Calculated properties

Calculations on polar orthorhombic (Pca21) ZrO2 with Ga on 6.25% of the cation sites and compensating vacancies on 1.56% of the O sites ((001) film at -1% biaxial strain, one quasi-random Zr30Ga2O63 cell) with r²SCAN+rVV10 yield an average Born effective charge of Ga of 3.52 e, an average Born effective charge of Zr of 5.34 e and an average Born effective charge of O of -2.66 e. With r²SCAN+rVV10, we obtain for wurtzite-type GaN with calcium substituted on 8.33% and tantalum on 4.17% of the cation sites (fully relaxed Ga42Ca4Ta2N48 supercell, one special quasi-random structure) an average Born effective charge of Ga perpendicular to the c axis of 2.67 e, an average Born effective charge of Ga along the c axis of 2.79 e, an average Born effective charge of Ca perpendicular to the c axis of 2.21 e, an average Born effective charge of Ca along the c axis of 2.33 e, an average Born effective charge of Ta perpendicular to the c axis of 3.58 e and an average Born effective charge of Ta along the c axis of 4.11 e. With r²SCAN+rVV10, we obtain for hexagonal wurtzite GaN with a cation-site Mg fraction of 4.17% and an anion-site O fraction of 4.17% (fully relaxed Ga46Mg2N46O2 supercell, one special quasi-random structure) an average Born effective charge of Ga perpendicular to the c axis of 2.63 e, an average Born effective charge of Ga along the c axis of 2.76 e, an average Born effective charge of Mg perpendicular to the c axis of 1.91 e, an average Born effective charge of Mg along the c axis of 2.08 e, an average Born effective charge of N perpendicular to the c axis of -2.61 e and an average Born effective charge of N along the c axis of -2.73 e. Calculations on wurtzite-type GaN with scandium substituted on 16.7% of the cation sites ((0001) layer biaxially strained by -3%, one Ga40Sc8N48 quasirandom cell, no configurational averaging) with r²SCAN+rVV10 yield an average Born effective charge of Ga perpendicular to the c axis of 2.62 e, an average Born effective charge of Ga along the c axis of 2.78 e, an average Born effective charge of Sc perpendicular to the c axis of 3.07 e, an average Born effective charge of Sc along the c axis of 3.17 e, an average Born effective charge of N perpendicular to the c axis of -2.70 e and an average Born effective charge of N along the c axis of -2.84 e. With r²SCAN+rVV10, we obtain for wurtzite Ga0.75Sc0.25N with In on 2.08% of the cation sites (stress-free, one quasi-random Ga35Sc12InN48 cell) an average Born effective charge of Ga perpendicular to the c axis of 2.69 e, an average Born effective charge of Ga along the c axis of 2.79 e, an average Born effective charge of Sc perpendicular to the c axis of 3.01 e, an average Born effective charge of Sc along the c axis of 3.29 e, an average Born effective charge of In perpendicular to the c axis of 2.74 e and an average Born effective charge of In along the c axis of 2.86 e. With r²SCAN+rVV10, we obtain for wurtzite-type GaN with magnesium substituted on 4.17% and tin on 4.17% of the cation sites (fully relaxed Ga44Mg2Sn2N48 supercell, one special quasi-random structure) an average Born effective charge of Ga perpendicular to the c axis of 2.64 e, an average Born effective charge of Ga along the c axis of 2.77 e, an average Born effective charge of Mg perpendicular to the c axis of 1.87 e, an average Born effective charge of Mg along the c axis of 1.96 e, an average Born effective charge of Sn perpendicular to the c axis of 3.23 e and an average Born effective charge of Sn along the c axis of 3.42 e. With r²SCAN+rVV10, we obtain for wurtzite-type Ga0.75Sc0.25N with yttrium substituted on 12.5% of the cation sites (fully relaxed Ga30Sc12Y6N48 supercell, one special quasi-random structure) an average Born effective charge of Ga perpendicular to the c axis of 2.72 e, an average Born effective charge of Ga along the c axis of 2.81 e, an average Born effective charge of Y perpendicular to the c axis of 3.18 e, an average Born effective charge of Y along the c axis of 3.53 e, an average Born effective charge of Sc perpendicular to the c axis of 3.04 e and an average Born effective charge of Sc along the c axis of 3.37 e. Calculations on wurtzite GaN with In on 8.33% of the cation sites ((0001) film at +3% biaxial strain, one quasi-random Ga44In4N48 cell) with r²SCAN+rVV10 yield an average Born effective charge of Ga perpendicular to the c axis of 2.70 e, an average Born effective charge of Ga along the c axis of 2.79 e, an average Born effective charge of In perpendicular to the c axis of 2.78 e, an average Born effective charge of In along the c axis of 2.99 e, an average Born effective charge of N perpendicular to the c axis of -2.70 e and an average Born effective charge of N along the c axis of -2.81 e. Calculations on wurtzite-type GaN with lutetium substituted on 33.3% of the cation sites ((0001) layer biaxially strained by -3%, one Ga32Lu16N48 quasirandom cell, no configurational averaging) with r²SCAN+rVV10 yield an average Born effective charge of Ga perpendicular to the c axis of 2.67 e, an average Born effective charge of Ga along the c axis of 2.80 e, an average Born effective charge of Lu perpendicular to the c axis of 2.90 e, an average Born effective charge of Lu along the c axis of 3.03 e, an average Born effective charge of N perpendicular to the c axis of -2.75 e and an average Born effective charge of N along the c axis of -2.88 e. Calculations on monoclinic HfO2, space group P21/c, with Ga on 12.5% and Ta on 12.5% of cation sites (fully relaxed Hf24Ga4Ta4O64 supercell, one special quasi-random structure) with r²SCAN+rVV10 yield an average Born effective charge of Ga of 3.60 e, an average Born effective charge of Hf of 5.16 e, an average Born effective charge of Ta of 6.14 e and an average Born effective charge of O of -2.54 e. With r²SCAN+rVV10, we obtain for wurtzite-type GaN with yttrium substituted on 33.3% of the cation sites ((0001) layer biaxially strained by 0%, one Ga32Y16N48 quasirandom cell, no configurational averaging) an average Born effective charge of Ga perpendicular to the c axis of 2.71 e, an average Born effective charge of Ga along the c axis of 2.77 e, an average Born effective charge of Y perpendicular to the c axis of 3.19 e, an average Born effective charge of Y along the c axis of 3.44 e, an average Born effective charge of N perpendicular to the c axis of -2.87 e and an average Born effective charge of N along the c axis of -3.00 e. Calculations on wurtzite-type GaN with magnesium substituted on 8.33% and tantalum on 4.17% of the cation sites (fully relaxed Ga42Mg4Ta2N48 supercell, one special quasi-random structure) with r²SCAN+rVV10 yield an average Born effective charge of Ga perpendicular to the c axis of 2.66 e, an average Born effective charge of Ga along the c axis of 2.78 e, an average Born effective charge of Mg perpendicular to the c axis of 1.90 e, an average Born effective charge of Mg along the c axis of 2.00 e, an average Born effective charge of Ta perpendicular to the c axis of 3.54 e and an average Born effective charge of Ta along the c axis of 4.17 e. With r²SCAN+rVV10, we obtain for polar orthorhombic (Pca21) ZrO2 with Ga on 6.25% of the cation sites, Sc on 6.25% of the cation sites and compensating vacancies on 3.12% of the O sites (stress-free, one quasi-random Zr28Ga2Sc2O62 cell) (remark: the polar phase is strongly distorted) an average Born effective charge of Ga of 3.50 e, an average Born effective charge of Zr of 5.30 e, an average Born effective charge of Sc of 3.96 e and an average Born effective charge of O of -2.64 e. Calculations on wurtzite-type GaN with yttrium substituted on 25% of the cation sites (fully relaxed Ga36Y12N48 supercell, one special quasi-random structure) with r²SCAN+rVV10 yield an average Born effective charge of Ga perpendicular to the c axis of 2.69 e, an average Born effective charge of Ga along the c axis of 2.77 e, an average Born effective charge of Y perpendicular to the c axis of 3.20 e, an average Born effective charge of Y along the c axis of 3.48 e, an average Born effective charge of N perpendicular to the c axis of -2.82 e and an average Born effective charge of N along the c axis of -2.94 e. With r²SCAN+rVV10, we obtain for wurtzite-type GaN with lutetium substituted on 16.7% of the cation sites (fully relaxed Ga40Lu8N48 supercell, one special quasi-random structure) an average Born effective charge of Ga perpendicular to the c axis of 2.67 e, an average Born effective charge of Ga along the c axis of 2.78 e, an average Born effective charge of Lu perpendicular to the c axis of 2.84 e, an average Born effective charge of Lu along the c axis of 3.19 e, an average Born effective charge of N perpendicular to the c axis of -2.70 e and an average Born effective charge of N along the c axis of -2.85 e. Calculations on polar o-Hf0.5Zr0.5O2 co-doped on the cation sublattice with Ga (12.5%) and Nb (12.5%) (fully relaxed Hf12Zr12Ga4Nb4O64 supercell, one special quasi-random structure) with r²SCAN+rVV10 yield an average Born effective charge of Ga of 3.60 e, an average Born effective charge of Hf of 5.29 e, an average Born effective charge of Zr of 5.35 e, an average Born effective charge of Nb of 6.16 e and an average Born effective charge of O of -2.61 e. With r²SCAN+rVV10, we obtain for wurtzite GaN with Mg on 16.7% of the cation sites and Si on 16.7% of the cation sites ((0001) film at 0% biaxial strain, one quasi-random Ga32Mg8Si8N48 cell) an average Born effective charge of Ga perpendicular to the c axis of 2.63 e, an average Born effective charge of Ga along the c axis of 2.76 e, an average Born effective charge of Mg perpendicular to the c axis of 1.87 e, an average Born effective charge of Mg along the c axis of 2.00 e, an average Born effective charge of Si perpendicular to the c axis of 3.15 e and an average Born effective charge of Si along the c axis of 3.23 e. With r²SCAN+rVV10, we obtain for wurtzite-type GaN with calcium substituted on 16.7% and titanium on 16.7% of the cation sites (fully relaxed Ga32Ca8Ti8N48 supercell, one special quasi-random structure) an average Born effective charge of Ga perpendicular to the c axis of 2.76 e, an average Born effective charge of Ga along the c axis of 2.84 e, an average Born effective charge of Ca perpendicular to the c axis of 2.23 e, an average Born effective charge of Ca along the c axis of 2.35 e, an average Born effective charge of Ti perpendicular to the c axis of 3.47 e and an average Born effective charge of Ti along the c axis of 3.71 e. With r²SCAN+rVV10, we obtain for wurtzite GaN with Lu on 16.7% of the cation sites ((0001) film at -1% biaxial strain, one quasi-random Ga40Lu8N48 cell) an average Born effective charge of Ga perpendicular to the c axis of 2.66 e, an average Born effective charge of Ga along the c axis of 2.78 e, an average Born effective charge of Lu perpendicular to the c axis of 2.86 e, an average Born effective charge of Lu along the c axis of 3.13 e, an average Born effective charge of N perpendicular to the c axis of -2.69 e and an average Born effective charge of N along the c axis of -2.84 e. With r²SCAN+rVV10, we obtain for wurtzite-type GaN with zinc substituted on 8.33% and silicon on 8.33% of the cation sites ((0001) layer biaxially strained by 0%, one Ga40Zn4Si4N48 quasirandom cell, no configurational averaging) an average Born effective charge of Ga perpendicular to the c axis of 2.65 e, an average Born effective charge of Ga along the c axis of 2.78 e, an average Born effective charge of Zn perpendicular to the c axis of 1.86 e, an average Born effective charge of Zn along the c axis of 2.01 e, an average Born effective charge of Si perpendicular to the c axis of 3.16 e and an average Born effective charge of Si along the c axis of 3.29 e. Calculations on wurtzite GaN with Ca on 8.33% of the cation sites and Si on 8.33% of the cation sites ((0001) film at +2% biaxial strain, one quasi-random Ga40Ca4Si4N48 cell) with r²SCAN+rVV10 yield an average Born effective charge of Ga perpendicular to the c axis of 2.68 e, an average Born effective charge of Ga along the c axis of 2.78 e, an average Born effective charge of Ca perpendicular to the c axis of 2.13 e, an average Born effective charge of Ca along the c axis of 2.30 e, an average Born effective charge of Si perpendicular to the c axis of 3.19 e and an average Born effective charge of Si along the c axis of 3.23 e. Calculations on wurtzite-type GaN with lithium substituted on 12.5% and titanium on 25% of the cation sites (fully relaxed Ga30Ti12Li6N48 supercell, one special quasi-random structure) with r²SCAN+rVV10 yield an average Born effective charge of Ga perpendicular to the c axis of 2.77 e, an average Born effective charge of Ga along the c axis of 2.94 e, an average Born effective charge of Li perpendicular to the c axis of 0.96 e, an average Born effective charge of Li along the c axis of 1.09 e, an average Born effective charge of Ti perpendicular to the c axis of 3.61 e and an average Born effective charge of Ti along the c axis of 3.95 e. With r²SCAN+rVV10, we obtain for wurtzite-type GaN with scandium substituted on 8.33% of the cation sites (fully relaxed Ga44Sc4N48 supercell, one special quasi-random structure) an average Born effective charge of Ga perpendicular to the c axis of 2.65 e, an average Born effective charge of Ga along the c axis of 2.78 e, an average Born effective charge of Sc perpendicular to the c axis of 2.98 e, an average Born effective charge of Sc along the c axis of 3.25 e, an average Born effective charge of N perpendicular to the c axis of -2.68 e and an average Born effective charge of N along the c axis of -2.82 e. Calculations on wurtzite-type GaN with zinc substituted on 8.33% and niobium on 4.17% of the cation sites (fully relaxed Ga42Zn4Nb2N48 supercell, one special quasi-random structure) with r²SCAN+rVV10 yield an average Born effective charge of Ga perpendicular to the c axis of 2.68 e, an average Born effective charge of Ga along the c axis of 2.81 e, an average Born effective charge of Zn perpendicular to the c axis of 1.90 e, an average Born effective charge of Zn along the c axis of 1.99 e, an average Born effective charge of Nb perpendicular to the c axis of 3.84 e and an average Born effective charge of Nb along the c axis of 4.42 e.